HSE gives vacant P site near the interface of pseudomorphic In0.5Ga0.5P on GaAs(001) (0.7 Å deep in In0.5Ga0.5P from interface 1, site coordinated by 3 Ga and 1 In) (remark: one site in one model; shallow levels aren't counted) a stable charge with the Fermi level at the VBM of GaAs of 1 e and a stable charge with the Fermi level at the CBM of GaAs of -1 e.
optB88-vdW//rev-vdW-DF2 gives Si3H8* dissociation to SiH3SiHSiH3* + H* on the Ru/Si termination of CsCl-type RuSi(110), O-precovered at 12.3 nm⁻² (A = 0.97 nm²) (remark: not checked against measurements; the surface itself rearranges; the layer rearranges into a lower form than its reference; an adsorbed state may be short-lived; it may split as it lands; the layer has a lower arrangement that the search missed; the search may have missed a lower arrangement of the layer; may include a further rebuilding of the surface) a reaction energy (each species adsorbed separately) of -0.23 eV.
HSE gives the O_P–Be_In center in InP (most stable geometry for each charge state) a change in formation energy at a hydrostatic volume change of -1.5% (charge 0) of -208 meV, a change in formation energy at a hydrostatic volume change of +1.5% (charge 0) of 196 meV, a change in formation energy at -2% biaxial strain in the (001) plane in the most favourable orientation (charge 0) of -273 meV, a change in formation energy at +2% biaxial strain in the (001) plane in the most favourable orientation (charge 0) of 230 meV, a change in formation energy at -1% strain under uniaxial stress along [110] in the most favourable orientation (charge 0) of -107 meV and a change in formation energy at +1% strain under uniaxial stress along [110] in the most favourable orientation (charge 0) of 14 meV.
r²SCAN predicts that a Ga atom (bonded to 5 O; 3.83 Å from the defect) at an O vacancy holding one H (charge -1; as H on metal; the missing O was bonded to 2 In and 2 Zn; nearest metals In at 2.0 Å, Zn at 2.0 Å, In at 2.1 Å, Zn at 2.3 Å and Ga at 3.4 Å) in amorphous mixed oxide of indium, gallium and zinc in the atomic proportions 2:1:2 (remark: such values missed their lab check; a learned potential made the glass; it may ionize in a larger cell; metals trap two of the electrons, and in HSE06 such forms are almost never as stable as charge +1; the sign means little, as η is near 1) has a quadrupole coupling C_Q of ⁷¹Ga of -15.8 MHz and a field-gradient asymmetry η of 0.91.
rev-vdW-DF2 gives SiH3 adsorbed on Si-terminated IrSi(011) (axes b < a < c) precovered with 7.6 Si per nm² (1.57 nm² cell) (remark: this method missed its lab check on clean surfaces) a formation energy (against SiH4(g) and H2(g)) of -0.69 eV.
r²SCAN on HSE06 geometries predicts that the Cr_i–In_Si center in Si (charge 0, spin 5/2, about C3v symmetry, nucleus: Cr with 9 Si at 2.50 to 2.81 Å and 1 In at 2.64 Å, part of the defect and with the most spin) (remark: not checked against measurements) has a quadrupole coupling eQVzz/h of ⁵³Cr of 1.69 MHz.
rev-vdW-DF2 predicts that H_Pd in Pd(100) (site depth 3.9 Å) (H at the side of the vacancy, vacancy formation included) (remark: this method missed its lab check on pure metals) has a substitution energy (H taken from gaseous ½ H2, Pd returned to solid Pd) of 0.98 eV.
r²SCAN+rVV10 gives a surface Ti atom (bonded to H and 8 Si; 0.1 Å below the adsorbate-free surface's top heavy atom) beside intact adsorbed W(NtBu)2(NMe2)2 on TiSi2(001) (Strukturbericht C54, clean surface) (adsorbed at a surface density of 0.64 × 10¹⁴ per cm²) (remark: the thin slab distorts; the surface is metastable, as it has a lower form; partly dissociated, with a bond stretched by over 18%; a bond of the surface opens) a bond length Ti-H of 2.16 Å, a shortest bond length Ti-Si of 2.54 Å and a longest bond length Ti-Si of 2.81 Å.
PBEsol on HSE06 geometries gives Na on Mg's site next to Ti on Mg's site in MgO [Fm-3m] (charge -1, spin 1, about C2v symmetry, nucleus: O with 6 Mg at 2.10 to 2.11 Å, 4.69 Å from the atom with the most spin, mean of 4 alike) an isotropic ¹⁷O hyperfine coupling a of -1.10 MHz, an axial ¹⁷O hyperfine coupling b (A∥ = a + 2b) of -0.13 MHz, a quadrupole coupling eQVzz/h of ¹⁷O of 0.04 MHz and a net spin on the atom (in its Voronoi cell) of 0.001 electrons.
HSE06 on r²SCAN geometries predicts that an O atom (neighbours In at 2.17 Å (which has 6 O), In at 2.19 Å (6 O), In at 2.35 Å (6 O), In at 2.40 Å (5 O); 3.86 Å from the defect) at an O vacancy (charge 0; the missing O was bonded to 4 In; nearest metals In at 1.8 Å, In at 2.0 Å, In at 2.4 Å, In at 2.7 Å and In at 3.6 Å) in amorphous mixed oxide of indium, gallium and zinc in the atomic proportions 4:1:1 (remark: such values missed their lab check; a learned potential made the glass; it may ionize in a larger cell) has a quadrupole coupling C_Q of ¹⁷O of 2.33 MHz and a field-gradient asymmetry η of 0.84.
HSE06 on r²SCAN geometries gives a Ga atom (bonded to 5 O; 3.65 Å from the defect) at an O vacancy (charge +2; the missing O was bonded to 3 Ga; nearest metals Ga at 1.4 Å, Ga at 2.0 Å, Ga at 2.3 Å, Ga at 2.7 Å and Ga at 3.3 Å) in amorphous Ga2O3 (remark: such values missed their lab check; a learned potential made the glass) a quadrupole coupling C_Q of ⁷¹Ga of -15.9 MHz.
G0W0@ωB97X-D3(BJ)//ωB97X-D3(BJ) predicts that gaseous AlMe(OH) (name: hydroxo(methyl)aluminium) (remark: not checked against measurements) has a binding energy of occupied level 1 (counted from the highest, with levels of like energy grouped) of 7.7 eV, a binding energy of occupied level 2 (counted from the highest, with levels of like energy grouped) of 11.1 eV, a binding energy of occupied level 3 (counted from the highest, with levels of like energy grouped) of 11.8 eV, a binding energy of occupied level 4 (counted from the highest, with levels of like energy grouped) of 12.0 eV, a binding energy of occupied level 5 (counted from the highest, with levels of like energy grouped) of 12.6 eV and a binding energy of occupied level 6 (counted from the highest, with levels of like energy grouped) of 13.1 eV.
rev-vdW-DF2 gives the band of the bend of NH bonded to two Mo and N (the lower in wavenumber of 2 such; one mode per cell) at the reacting site after the step N2H4 → NHNH2* + H* (N2H4 dissociates at a bond to H) on bare Mo(110) surface (simulation cell of 1.1 nm²) (remark: such values missed their lab check in r2SCAN+rVV10; the product may have lower forms) a harmonic wavenumber of 678 cm-1.
HSE06 ΔSCF on r²SCAN+rVV10 geometries gives a Ta atom (bonded to 4 N, and to O of the surface) of intact adsorbed Ta(NtBu)(NEt2)3 on amorphous Al2O3 with 7.2 OH groups/nm² (adsorbed at a surface density of 0.45 × 10¹⁴ per cm²) (remark: its lab check passed, but had no case like this; one small patch, and a learned potential made the glass; the surface is metastable, as it has a lower form; its calibration, in a metal, may not carry over; at best metastable, as a reacted form is lower; less sure for a transition metal in a compound) a core-level Ta 4f7/2 binding energy (from the vacuum level of the adsorbate-free surface, calibrated to one measured line) of 28.69 eV.
HSE predicts that interstitial Fe in monoclinic HfO2 [P21/c] (in its lowest form at each charge) (remark: the supercell may bias an open shell's anisotropy; not checked against measurements) has a lowest principal value of the elastic dipole (positive if it expands the crystal) (charge +1, Fermi level at the valence band top) of 2.1 eV, a middle principal value of the elastic dipole (positive if it expands the crystal) (charge +1, Fermi level at the valence band top) of 9.0 eV and a highest principal value of the elastic dipole (positive if it expands the crystal) (charge +1, Fermi level at the valence band top) of 14.2 eV.
RPBE//rev-vdW-DF2 predicts that Br/D0_23-ZrAl3(110) (Al-terminated), with Br as atoms (A = 1.47 nm²) (remark: not checked against measurements) has a mean formation energy per adsorbate (0.7 per nm², against Br2(g)) of -2.10 eV, a mean formation energy per adsorbate (2.7 per nm², against Br2(g)) of -2.00 eV, a mean formation energy per adsorbate (4.1 per nm², against Br2(g)) of -1.89 eV, a mean formation energy per adsorbate (5.4 per nm², against Br2(g)) of -1.74 eV, a mean formation energy per adsorbate (6.8 per nm², against Br2(g)) of -1.63 eV and a mean formation energy per adsorbate (8.2 per nm², against Br2(g)) of -1.45 eV.
harmonic transition-state theory on rev-vdW-DF2 predicts that AlCl3(ads) → AlCl2(ads) + Cl(ads) on Me-amd-precovered (3.0 nm⁻²) Al/Ni-terminated NiAl(110) (1.64 nm² cell, Me-amd: N,N'-dimethylacetamidinate) (remark: this method missed its lab check on clean surfaces' barriers; any barrier to entering the layer is left out; may be too fast, as any rise to the separated fragments isn't counted) has a log10 of the reaction probability per collision from the gas (300 °C, if the layer doesn't block it) of 0.0.
rev-vdW-DF2 gives CHCCH adsorbed on the Hf/N-terminated HfN(100) surface a net Bader charge on the adsorbate of -1.15 e, a work function change on adsorption (one adsorbate per 1.03 nm²) of 0.59 eV and a highest harmonic wavenumber of the adsorbate of 3025 cm-1.
detailed balance with unit sticking on r²SCAN+rVV10//rev-vdW-DF2 gives CH2CNH adsorbed on the Al/Ru-terminated RuAl(110) surface (remark: the same calculation in rev-vdW-DF2 missed its lab check on binding energies; the slab's lower magnetic state isn't used) a log10 of the desorption rate constant in s⁻¹ (200 °C) of -11.2, a log10 of the desorption rate constant in s⁻¹ (300 °C) of -6.1 and a log10 of the desorption rate constant in s⁻¹ (400 °C) of -2.5.
HSE06 on r²SCAN+rVV10 geometries predicts that α-PbO2-type TiO2 with 1 Ga and 1 P both substituting for Ti per 8 formula units (relaxed to zero stress, lowest-energy configuration sampled) (remark: the same calculation in r2SCAN+rVV10 missed its lab check; these methods wrongly put other TiO2 phases below rutile; the α-PbO2-type cell's phonons weren't tested) has an energy relative to the rutile phase of 20.9 meV per formula unit.
HSE predicts that a regular O atom near the interface of SiO2 on Si0.5Ge0.5(001) strained to Si (0.3 Å into the Si0.5Ge0.5 from interface 1, total charge +1, reaction: H in a bond of the channel → H on the interface's O) (remark: one path at one site in one model; more than one step, with one saddle converged; not checked against measurements) has a forward barrier of 1.66 eV and a reverse barrier of 1.49 eV.
r²SCAN+rVV10 predicts that 4H-polytype SiC(000-1) with a single H on each top C atom, after it has adsorbed 2.0 O per nm² (cell area 0.98 nm²) (remark: a rebuilt layer, which a real surface needn't reach; on the hexagonally stacked one of this polytype's two terraces; this method missed its lab check on level shifts) has a highest occupied level of the slab's upper half (relative to vacuum) of -4.65 eV and a lowest unoccupied level of the slab's upper half (relative to vacuum) of -1.72 eV.
r²SCAN with half a core hole gives an O atom (neighbours Ga at 1.89 Å (which has 5 O), In at 2.06 Å (6 O), In at 2.25 Å (5 O)) in amorphous mixed oxide of indium, gallium and zinc in the atomic proportions 2:2:1 (defect-free, melt-quenched sample 6, broadened by 1 eV, energy scale aligned to the experimental peak of ZnO) (remark: such values missed their lab check; a learned potential made the glass) an onset of the O K-edge absorption (where the cross-section reaches 0.25 Mb) of 531.30 eV, a centroid of the O K-edge absorption (over 528 to 548 eV) of 538.62 eV, a peak energy of the O K-edge absorption (1st of 3 peaks) of 533.8 eV, a peak energy of the O K-edge absorption (2nd of 3 peaks) of 535.9 eV and a peak energy of the O K-edge absorption (3rd of 3 peaks) of 539.7 eV.
r²SCAN predicts that near-interfacial O_i defect in an a-SiO2/a-InGaZnO4 stack (1.2 Å into the amorphous InGaZnO4 from interface 1, bonded to 1 In + 1 O at charge +2, bonded to 2 Ga + 1 In at charge -2, Fermi level at the VBM of amorphous InGaZnO4, against O2 molecules) (remark: one site in one model; includes a wider rearrangement of the stack; not converged with the cell's size; not checked against measurements) has a formation energy (charge +2) of 0.45 eV.